Task: estimate the r2SCAN+rVV10 result for a surface Hf atom (bonded to 6 O, and to S of the adsorbate; 1.1 Å below the adsorbate-free surface's top heavy atom) beside intact adsorbed H2S on clean m-HfO2(-111) (at a coverage of 0.76/nm²) (remark: at best metastable, as a reacted form is lower).
Answer: shortest bond length Hf-O 2.07 Å, longest bond length Hf-O 2.29 Å and bond length Hf-S (to the adsorbate) 2.80 Å